{"formula": "CdPt", "sg": "P4/mmm", "xc": "RPBE + Boltzmann transport", "remark": "the same calculation in r2SCAN missed its lab check", "EMFP at 295 K, ∥ a (ρλ product / phonon-limited resistivity) [nm]": 23.9, "phonon-limited electron mean free path at 295 K along the c axis, calculated as ρλ divided by the phonon-limited resistivity [nm]": 30.2, "λe along a (current-weighted, T = 295 K) [nm]": 26.6, "current-weighted electron mean free path along the c axis at 295 K [nm]": 31.5}
{"formula": "Co₂HfSi₂", "sg": "I4/mmm", "xc": "r²SCAN + Boltzmann transport", "remark": "this method missed its lab check", "EMFP at 295 K, ∥ a (ρλ product / phonon-limited resistivity) [nm]": 9.47, "phonon-limited electron mean free path at 295 K along the c axis, calculated as ρλ divided by the phonon-limited resistivity [nm]": 11.5, "λe along a (current-weighted, T = 295 K) [nm]": 10.9, "current-weighted electron mean free path along the c axis at 295 K [nm]": 12.1}
{"formula": "Cu₂GaSr", "sg": "R-3m", "xc": "r²SCAN + Boltzmann transport", "remark": "this method missed its lab check", "EMFP at 295 K, ∥ a (ρλ product / phonon-limited resistivity) [nm]": 9.05, "phonon-limited electron mean free path at 295 K along the c axis, calculated as ρλ divided by the phonon-limited resistivity [nm]": 4.98, "λe along a (current-weighted, T = 295 K) [nm]": 9.68, "current-weighted electron mean free path along the c axis at 295 K [nm]": 7.11}
{"formula": "D022 tantalum trialuminide", "case": "D0₂₂ phase", "xc": "PBEsol + Boltzmann transport", "remark": "the same calculation in r2SCAN missed its lab check", "EMFP at 295 K, ∥ a (ρλ product / phonon-limited resistivity) [nm]": 25.9, "phonon-limited electron mean free path at 295 K along the c axis, calculated as ρλ divided by the phonon-limited resistivity [nm]": 18.7, "λe along a (current-weighted, T = 295 K) [nm]": 33.6, "current-weighted electron mean free path along the c axis at 295 K [nm]": 26.3}
{"formula": "Pd₂Ta", "sg": "Immm", "xc": "r²SCAN + Boltzmann transport", "remark": "this method missed its lab check; the phonons aren't converged", "EMFP at 295 K, ∥ a (ρλ product / phonon-limited resistivity) [nm]": 5.42, "phonon-limited electron mean free path at 295 K along the b axis, calculated as ρλ divided by the phonon-limited resistivity [nm]": 6.76, "phonon-limited electron mean free path at 295 K along the c axis, calculated as ρλ divided by the phonon-limited resistivity [nm]": 6.33, "λe along a (current-weighted, T = 295 K) [nm]": 8.07, "current-weighted electron mean free path along the b axis at 295 K [nm]": 7.91, "current-weighted electron mean free path along the c axis at 295 K [nm]": 8.39}
{"formula": "scandium monogermanide", "sg": "Cmcm", "xc": "r²SCAN + Boltzmann transport", "remark": "this method missed its lab check", "EMFP at 295 K, ∥ a (ρλ product / phonon-limited resistivity) [nm]": 8.21, "phonon-limited electron mean free path at 295 K along the b axis, calculated as ρλ divided by the phonon-limited resistivity [nm]": 9.02, "phonon-limited electron mean free path at 295 K along the c axis, calculated as ρλ divided by the phonon-limited resistivity [nm]": 6.71, "λe along a (current-weighted, T = 295 K) [nm]": 8.37, "current-weighted electron mean free path along the b axis at 295 K [nm]": 9.17, "current-weighted electron mean free path along the c axis at 295 K [nm]": 7.46}
{"formula": "AlCNb₂ MAX phase", "xc": "PBEsol + Boltzmann transport", "remark": "the same calculation in r2SCAN missed its lab check", "EMFP at 295 K, ∥ a (ρλ product / phonon-limited resistivity) [nm]": 8.35, "phonon-limited electron mean free path at 295 K along the c axis, calculated as ρλ divided by the phonon-limited resistivity [nm]": 6.94, "λe along a (current-weighted, T = 295 K) [nm]": 9.45, "current-weighted electron mean free path along the c axis at 295 K [nm]": 7.78}
{"formula": "L12 zirconium trialuminide", "xc": "RPBE + Boltzmann transport", "remark": "the same calculation in r2SCAN missed its lab check", "electron mean free path at 295 K, ρλ/ρph [nm]": 9.40, "λe (current-weighted, T = 295 K) [nm]": 9.90}
{"formula": "BiLi", "sg": "P4/mmm", "xc": "PBEsol + Boltzmann transport", "remark": "the same calculation in r2SCAN missed its lab check", "EMFP at 295 K, ∥ a (ρλ product / phonon-limited resistivity) [nm]": 11.2, "phonon-limited electron mean free path at 295 K along the c axis, calculated as ρλ divided by the phonon-limited resistivity [nm]": 7.58, "λe along a (current-weighted, T = 295 K) [nm]": 11.2, "current-weighted electron mean free path along the c axis at 295 K [nm]": 8.78}
{"formula": "delta′-Al3Li", "sg": "Pm-3m", "xc": "r²SCAN + Boltzmann transport", "remark": "this method missed its lab check", "electron mean free path at 295 K, ρλ/ρph [nm]": 17.8, "λe (current-weighted, T = 295 K) [nm]": 19.0}
{"formula": "β-zirconium monosilicide", "sg": "Cmcm", "xc": "r²SCAN with spin–orbit coupling + Boltzmann transport", "remark": "the same calculation in r2SCAN missed its lab check", "EMFP at 295 K, ∥ a (ρλ product / phonon-limited resistivity) [nm]": 17.9, "phonon-limited electron mean free path at 295 K along the b axis, calculated as ρλ divided by the phonon-limited resistivity [nm]": 16.8, "phonon-limited electron mean free path at 295 K along the c axis, calculated as ρλ divided by the phonon-limited resistivity [nm]": 18.8, "λe along a (current-weighted, T = 295 K) [nm]": 19.9, "current-weighted electron mean free path along the b axis at 295 K [nm]": 18.0, "current-weighted electron mean free path along the c axis at 295 K [nm]": 20.4}
{"formula": "HfPRu", "sg": "P-62m", "xc": "PBEsol + Boltzmann transport", "remark": "the same calculation in r2SCAN missed its lab check; the phonons aren't converged; the lattice has imaginary phonons at 295 K in one or more functionals; the mean free path is too short for Boltzmann transport to be reliable", "EMFP at 295 K, ∥ a (ρλ product / phonon-limited resistivity) [nm]": 0.796, "phonon-limited electron mean free path at 295 K along the c axis, calculated as ρλ divided by the phonon-limited resistivity [nm]": 0.957, "λe along a (current-weighted, T = 295 K) [nm]": 0.991, "current-weighted electron mean free path along the c axis at 295 K [nm]": 1.21}
{"formula": "Ru₂Si₂Y", "sg": "I4/mmm", "xc": "r²SCAN with spin–orbit coupling + Boltzmann transport", "remark": "the same calculation in r2SCAN missed its lab check", "EMFP at 295 K, ∥ a (ρλ product / phonon-limited resistivity) [nm]": 8.70, "phonon-limited electron mean free path at 295 K along the c axis, calculated as ρλ divided by the phonon-limited resistivity [nm]": 8.92, "λe along a (current-weighted, T = 295 K) [nm]": 9.16, "current-weighted electron mean free path along the c axis at 295 K [nm]": 9.36}
{"formula": "cubic Laves phase Al₂Ca", "xc": "RPBE + Boltzmann transport", "remark": "the same calculation in r2SCAN missed its lab check", "electron mean free path at 295 K, ρλ/ρph [nm]": 10.8, "λe (current-weighted, T = 295 K) [nm]": 11.2}
{"formula": "Ag₂GeLi", "sg": "Fm-3m", "xc": "r²SCAN with spin–orbit coupling + Boltzmann transport", "remark": "the same calculation in r2SCAN missed its lab check; the phonons aren't converged", "electron mean free path at 295 K, ρλ/ρph [nm]": 8.66, "λe (current-weighted, T = 295 K) [nm]": 9.09}
{"formula": "half-Heusler MgPdSb", "sg": "F-43m", "xc": "r²SCAN + Boltzmann transport", "remark": "this method missed its lab check", "electron mean free path at 295 K, ρλ/ρph [nm]": 11.1, "λe (current-weighted, T = 295 K) [nm]": 11.8}
{"formula": "LaPt", "sg": "Cmcm", "xc": "r²SCAN + Boltzmann transport", "remark": "this method missed its lab check", "EMFP at 295 K, ∥ a (ρλ product / phonon-limited resistivity) [nm]": 5.89, "phonon-limited electron mean free path at 295 K along the b axis, calculated as ρλ divided by the phonon-limited resistivity [nm]": 5.95, "phonon-limited electron mean free path at 295 K along the c axis, calculated as ρλ divided by the phonon-limited resistivity [nm]": 6.10, "λe along a (current-weighted, T = 295 K) [nm]": 6.51, "current-weighted electron mean free path along the b axis at 295 K [nm]": 6.45, "current-weighted electron mean free path along the c axis at 295 K [nm]": 6.45}
{"formula": "BePd₂", "sg": "I4/mmm", "xc": "RPBE + Boltzmann transport", "remark": "the same calculation in r2SCAN missed its lab check", "EMFP at 295 K, ∥ a (ρλ product / phonon-limited resistivity) [nm]": 27.3, "phonon-limited electron mean free path at 295 K along the c axis, calculated as ρλ divided by the phonon-limited resistivity [nm]": 19.3, "λe along a (current-weighted, T = 295 K) [nm]": 29.9, "current-weighted electron mean free path along the c axis at 295 K [nm]": 20.9}
{"formula": "hexagonal tantalum disilicide", "xc": "r²SCAN + Boltzmann transport", "remark": "this method missed its lab check", "EMFP at 295 K, ∥ a (ρλ product / phonon-limited resistivity) [nm]": 5.16, "phonon-limited electron mean free path at 295 K along the c axis, calculated as ρλ divided by the phonon-limited resistivity [nm]": 10.0, "λe along a (current-weighted, T = 295 K) [nm]": 6.09, "current-weighted electron mean free path along the c axis at 295 K [nm]": 13.4}
{"formula": "Li", "sg": "Fm-3m", "xc": "PBEsol + Boltzmann transport", "electron mean free path at 295 K, ρλ/ρph [nm]": 9.69, "λe (current-weighted, T = 295 K) [nm]": 10.5}
{"formula": "Li2PdGa", "sg": "F-43m", "xc": "r²SCAN + Boltzmann transport", "remark": "this method missed its lab check", "electron mean free path at 295 K, ρλ/ρph [nm]": 9.54, "λe (current-weighted, T = 295 K) [nm]": 10.1}
{"formula": "alpha-tungsten carbide", "xc": "RPBE + Boltzmann transport", "remark": "the same calculation in r2SCAN missed its lab check", "EMFP at 295 K, ∥ a (ρλ product / phonon-limited resistivity) [nm]": 19.7, "phonon-limited electron mean free path at 295 K along the c axis, calculated as ρλ divided by the phonon-limited resistivity [nm]": 23.4, "λe along a (current-weighted, T = 295 K) [nm]": 22.3, "current-weighted electron mean free path along the c axis at 295 K [nm]": 25.8}
{"formula": "AlCTa₂ MAX phase", "sg": "P6₃/mmc", "xc": "PBEsol + Boltzmann transport", "remark": "the same calculation in r2SCAN missed its lab check", "EMFP at 295 K, ∥ a (ρλ product / phonon-limited resistivity) [nm]": 10.3, "phonon-limited electron mean free path at 295 K along the c axis, calculated as ρλ divided by the phonon-limited resistivity [nm]": 8.82, "λe along a (current-weighted, T = 295 K) [nm]": 11.4, "current-weighted electron mean free path along the c axis at 295 K [nm]": 9.62}
{"formula": "Al₂CaZn₂", "sg": "I4/mmm", "xc": "r²SCAN + Boltzmann transport", "remark": "this method missed its lab check", "EMFP at 295 K, ∥ a (ρλ product / phonon-limited resistivity) [nm]": 14.6, "phonon-limited electron mean free path at 295 K along the c axis, calculated as ρλ divided by the phonon-limited resistivity [nm]": 12.0, "λe along a (current-weighted, T = 295 K) [nm]": 15.8, "current-weighted electron mean free path along the c axis at 295 K [nm]": 12.6}
{"formula": "B₂Co₂Y", "sg": "I4/mmm", "xc": "PBEsol + Boltzmann transport", "remark": "the same calculation in r2SCAN missed its lab check", "EMFP at 295 K, ∥ a (ρλ product / phonon-limited resistivity) [nm]": 12.8, "phonon-limited electron mean free path at 295 K along the c axis, calculated as ρλ divided by the phonon-limited resistivity [nm]": 11.5, "λe along a (current-weighted, T = 295 K) [nm]": 13.2, "current-weighted electron mean free path along the c axis at 295 K [nm]": 12.3}
{"formula": "A15 Mo3Ge", "sg": "Pm-3n", "xc": "RPBE + Boltzmann transport", "remark": "the same calculation in r2SCAN missed its lab check", "electron mean free path at 295 K, ρλ/ρph [nm]": 5.71, "λe (current-weighted, T = 295 K) [nm]": 5.91}
{"formula": "InLuPd", "sg": "P-62m", "xc": "r²SCAN + Boltzmann transport", "remark": "this method missed its lab check; the phonons aren't converged", "EMFP at 295 K, ∥ a (ρλ product / phonon-limited resistivity) [nm]": 4.02, "phonon-limited electron mean free path at 295 K along the c axis, calculated as ρλ divided by the phonon-limited resistivity [nm]": 3.59, "λe along a (current-weighted, T = 295 K) [nm]": 5.30, "current-weighted electron mean free path along the c axis at 295 K [nm]": 4.21}
{"formula": "B₂Mo₃", "sg": "P4/mbm", "xc": "PBEsol + Boltzmann transport", "remark": "the same calculation in r2SCAN missed its lab check", "EMFP at 295 K, ∥ a (ρλ product / phonon-limited resistivity) [nm]": 4.56, "phonon-limited electron mean free path at 295 K along the c axis, calculated as ρλ divided by the phonon-limited resistivity [nm]": 3.92, "λe along a (current-weighted, T = 295 K) [nm]": 5.07, "current-weighted electron mean free path along the c axis at 295 K [nm]": 4.51}
{"formula": "C49 zirconium disilicide", "xc": "RPBE + Boltzmann transport", "remark": "the same calculation in r2SCAN missed its lab check", "EMFP at 295 K, ∥ a (ρλ product / phonon-limited resistivity) [nm]": 14.2, "phonon-limited electron mean free path at 295 K along the b axis, calculated as ρλ divided by the phonon-limited resistivity [nm]": 11.1, "phonon-limited electron mean free path at 295 K along the c axis, calculated as ρλ divided by the phonon-limited resistivity [nm]": 14.0, "λe along a (current-weighted, T = 295 K) [nm]": 15.9, "current-weighted electron mean free path along the b axis at 295 K [nm]": 11.9, "current-weighted electron mean free path along the c axis at 295 K [nm]": 15.4}
{"formula": "hexagonal Ni₃Sn", "xc": "r²SCAN with spin–orbit coupling + Boltzmann transport", "remark": "the same calculation in r2SCAN missed its lab check", "EMFP at 295 K, ∥ a (ρλ product / phonon-limited resistivity) [nm]": 11.3, "phonon-limited electron mean free path at 295 K along the c axis, calculated as ρλ divided by the phonon-limited resistivity [nm]": 10.7, "λe along a (current-weighted, T = 295 K) [nm]": 12.6, "current-weighted electron mean free path along the c axis at 295 K [nm]": 12.0}
{"formula": "L12 NbZn₃", "xc": "r²SCAN + Boltzmann transport", "remark": "this method missed its lab check", "electron mean free path at 295 K, ρλ/ρph [nm]": 13.0, "λe (current-weighted, T = 295 K) [nm]": 14.0}
{"formula": "D022 NbPd₃", "sg": "I4/mmm", "xc": "PBEsol + Boltzmann transport", "remark": "the same calculation in r2SCAN missed its lab check", "EMFP at 295 K, ∥ a (ρλ product / phonon-limited resistivity) [nm]": 10.8, "phonon-limited electron mean free path at 295 K along the c axis, calculated as ρλ divided by the phonon-limited resistivity [nm]": 10.2, "λe along a (current-weighted, T = 295 K) [nm]": 12.4, "current-weighted electron mean free path along the c axis at 295 K [nm]": 12.3}